Compound; System; Theory; Remark; Result
amorphous HfO₂ with 6.7×10¹⁴ OH/cm²; "tetrakis(tert-butoxo)hafnium adsorbed on a full inhibitor layer of butanethiol (bound by BuSH + OH* → C4H9S* + H2O; 3.3 per nm²), 1.19 nm² cell"; transition-state theory on r2SCAN+rVV10; "not checked against measurements; crowded by its periodic images; one patch of a glass that a learned potential made; with estimated vibrations"; "Arrhenius activation energy of molecular desorption at 250 °C 0.94 eV; log10(ν_des / s⁻¹) for desorption of the intact molecule at 250 °C 20.8; log10 of the first-order rate constant for molecular desorption in s⁻¹ at 150 °C 9.6; log10 of the first-order rate constant for molecular desorption in s⁻¹ at 250 °C 11.7"
clean W(110) surface; "tetrakis(ethylmethylamido)hafnium adsorbed on a full inhibitor layer of aniline (bound by aniline → C6H6N* + ½ H2; 2.0 per nm²), 1.48 nm² cell"; transition-state theory on r2SCAN+rVV10; "not checked against measurements; with estimated vibrations"; "Arrhenius activation energy of molecular desorption at 250 °C 1.06 eV; log10(ν_des / s⁻¹) for desorption of the intact molecule at 250 °C 20.4; log10 of the first-order rate constant for molecular desorption in s⁻¹ at 150 °C 7.8; log10 of the first-order rate constant for molecular desorption in s⁻¹ at 250 °C 10.3; log10 of the first-order rate constant for molecular desorption in s⁻¹ at 350 °C 11.9"
clean Mo(110) surface; "HfCl4 adsorbed on a full inhibitor layer of acetylacetone (enol) (bound by Hacac → C5H7O2* + ½ H2; 3.3 per nm²), less one molecule per cell,, 1.54 nm² cell"; transition-state theory on optB88-vdW//r2SCAN+rVV10; "not checked against measurements; with estimated vibrations"; "Arrhenius activation energy of molecular desorption at 250 °C 1.32 eV; log10 of the first-order rate constant for molecular desorption in s⁻¹ at 150 °C 1.4; log10 of the first-order rate constant for molecular desorption in s⁻¹ at 250 °C 4.4; log10 of the first-order rate constant for molecular desorption in s⁻¹ at 350 °C 6.5"
amorphous SiO2 with 4.1 OH per nm²; "(cyclopentadienyl)tris(dimethylamido)hafnium adsorbed on a full inhibitor layer of trimethoxy(phenyl)silane (bound by SiPh(OMe)3 + H* → SiC8H11O2* + CH4O; 2.1 per nm²), 1.45 nm² cell"; transition-state theory on HSE06-D3(BJ)//r2SCAN+rVV10; "not checked against measurements; one patch of a glass that a learned potential made; the slab has a lower form; with estimated vibrations"; "Arrhenius activation energy of molecular desorption at 250 °C 0.69 eV; log10 of the first-order rate constant for molecular desorption in s⁻¹ at 150 °C 10.8; log10 of the first-order rate constant for molecular desorption in s⁻¹ at 250 °C 12.4"
amorphous Si₃N₄ surface with 4.3 NH₂ nm⁻² and 4.3 NH nm⁻²; "bis(ethylcyclopentadienyl)ruthenium adsorbed on a full inhibitor layer of benzotriazole (bound by benzotriazole + NH2* → C6H4N3* + NH3; 3.4 per nm²), less one molecule per cell,, 1.16 nm² cell"; transition-state theory on ωB97M-V//r2SCAN+rVV10; "not checked against measurements; one patch of a glass that a learned potential made; the slab has a lower form; with estimated vibrations"; "Arrhenius activation energy of molecular desorption at 250 °C 1.23 eV; log10 of the first-order rate constant for molecular desorption in s⁻¹ at 150 °C 3.6; log10 of the first-order rate constant for molecular desorption in s⁻¹ at 250 °C 6.4; log10 of the first-order rate constant for molecular desorption in s⁻¹ at 350 °C 8.3"
amorphous Al₂O₃ with 7.2×10¹⁴ OH/cm²; RuO4 adsorbed, 1.11 nm² cell; transition-state theory on r2SCAN+rVV10; "not checked against measurements; includes a surface proton's move; one patch of a glass that a learned potential made; the slab has a lower form"; "Arrhenius activation energy of molecular desorption at 250 °C 0.83 eV; log10(ν_des / s⁻¹) for desorption of the intact molecule at 250 °C 15.9; log10 of the first-order rate constant for molecular desorption in s⁻¹ at 150 °C 6.0; log10 of the first-order rate constant for molecular desorption in s⁻¹ at 250 °C 7.9; log10 of the first-order rate constant for molecular desorption in s⁻¹ at 350 °C 9.2; log10 of the first-order rate constant for molecular desorption in s⁻¹ at 450 °C 10.1"
Cu₂O(100) with bridging OH at an areal density of 5.6/nm², standing in for copper's native oxide; butanethiol adsorbed, 1.43 nm² cell; transition-state theory on r2SCAN+rVV10; not checked against measurements; "Arrhenius activation energy of molecular desorption at 250 °C 0.67 eV; log10(ν_des / s⁻¹) for desorption of the intact molecule at 250 °C 17.3; log10 of the first-order rate constant for molecular desorption in s⁻¹ at 150 °C 9.3; log10 of the first-order rate constant for molecular desorption in s⁻¹ at 250 °C 10.8; log10 of the first-order rate constant for molecular desorption in s⁻¹ at 350 °C 11.8; log10 of the first-order rate constant for molecular desorption in s⁻¹ at 450 °C 12.6"
hydroxylated monoclinic ZrO2(-111), with 4.5 bridging OH per nm²; "tetrakis(dimethylamido)hafnium adsorbed on a full inhibitor layer of butanal (bound by butanal + H* → C4H9O*; 3.0 per nm²), less one molecule per cell,, 1.33 nm² cell"; transition-state theory on rev-vdW-DF2//r2SCAN+rVV10; "not checked against measurements; with estimated vibrations"; "Arrhenius activation energy of molecular desorption at 250 °C 1.42 eV; log10 of the first-order rate constant for molecular desorption in s⁻¹ at 150 °C 8.3; log10 of the first-order rate constant for molecular desorption in s⁻¹ at 250 °C 11.5"
OH-terminated wurtzite ZnO(0001) with a bridging hydroxyl density of 5.6 nm⁻²; aniline adsorbed, 1.08 nm² cell; transition-state theory on rev-vdW-DF2//r2SCAN+rVV10; "not checked against measurements; includes a rearrangement of the surface; the polar slab has an unscreened field"; "Arrhenius activation energy of molecular desorption at 250 °C 1.23 eV; log10 of the first-order rate constant for molecular desorption in s⁻¹ at 150 °C 3.7; log10 of the first-order rate constant for molecular desorption in s⁻¹ at 250 °C 6.5; log10 of the first-order rate constant for molecular desorption in s⁻¹ at 350 °C 8.4; log10 of the first-order rate constant for molecular desorption in s⁻¹ at 450 °C 9.8"
clean Ru(0001) surface; "trimethylaluminium adsorbed on a full inhibitor layer of bis(dimethylamino)dimethylsilane (bound by SiMe2(NMe2)2 → SiC6H17N2* + ½ H2; 1.9 per nm²), less one molecule per cell,, 1.57 nm² cell"; transition-state theory on optB88-vdW//r2SCAN+rVV10; "not checked against measurements; with estimated vibrations"; "Arrhenius activation energy of molecular desorption at 250 °C 1.64 eV; log10 of the first-order rate constant for molecular desorption in s⁻¹ at 150 °C -1.0; log10 of the first-order rate constant for molecular desorption in s⁻¹ at 250 °C 2.7; log10 of the first-order rate constant for molecular desorption in s⁻¹ at 350 °C 5.2"
p(2×2) asymmetric-dimer structure of clean Si(100); SiH3Cl adsorbed, 1.18 nm² cell; transition-state theory on optB88-vdW//r2SCAN+rVV10; not checked against measurements; "Arrhenius activation energy of molecular desorption at 250 °C 0.44 eV; log10 of the first-order rate constant for molecular desorption in s⁻¹ at 150 °C 10.1; log10 of the first-order rate constant for molecular desorption in s⁻¹ at 250 °C 11.1; log10 of the first-order rate constant for molecular desorption in s⁻¹ at 350 °C 11.7; log10 of the first-order rate constant for molecular desorption in s⁻¹ at 450 °C 12.2"
amorphous WO3 with 4.1 OH per nm² (a model of tungsten's native oxide); "bis(ethylcyclopentadienyl)ruthenium adsorbed on a full inhibitor layer of bis(dimethylamino)dimethylsilane (bound by SiMe2(NMe2)2 + 2 H* → SiC4H13N* + C2H7N; 2.0 per nm²), 1.46 nm² cell"; transition-state theory on ωB97M-V//r2SCAN+rVV10; "not checked against measurements; one patch of a glass that a learned potential made; with estimated vibrations"; "Arrhenius activation energy of molecular desorption at 250 °C 0.85 eV; log10 of the first-order rate constant for molecular desorption in s⁻¹ at 150 °C 8.1; log10 of the first-order rate constant for molecular desorption in s⁻¹ at 250 °C 10.1; log10 of the first-order rate constant for molecular desorption in s⁻¹ at 350 °C 11.3"
bare Si0.5Ge0.5(100), with buckled dimers (p(2×2)); SiCl4 adsorbed, 1.22 nm² cell; transition-state theory on HSE06-D3(BJ)//r2SCAN+rVV10; "not checked against measurements; one random arrangement of the alloy"; "Arrhenius activation energy of molecular desorption at 250 °C 0.54 eV; log10 of the first-order rate constant for molecular desorption in s⁻¹ at 150 °C 9.1; log10 of the first-order rate constant for molecular desorption in s⁻¹ at 250 °C 10.3; log10 of the first-order rate constant for molecular desorption in s⁻¹ at 350 °C 11.2; log10 of the first-order rate constant for molecular desorption in s⁻¹ at 450 °C 11.7"
amorphous Ta₂O₅ with 4.7×10¹⁴ OH/cm²; "HfCl4 adsorbed on a full inhibitor layer of acetic acid (bound by AcOH + OH* → C2H3O2* + H2O; 3.9 per nm²), 1.27 nm² cell"; transition-state theory on ωB97M-V//r2SCAN+rVV10; "not checked against measurements; one patch of a glass that a learned potential made; the slab has a lower form; with estimated vibrations"; "Arrhenius activation energy of molecular desorption at 250 °C 1.90 eV; log10 of the first-order rate constant for molecular desorption in s⁻¹ at 150 °C -5.6; log10 of the first-order rate constant for molecular desorption in s⁻¹ at 250 °C -1.2; log10 of the first-order rate constant for molecular desorption in s⁻¹ at 350 °C 1.7"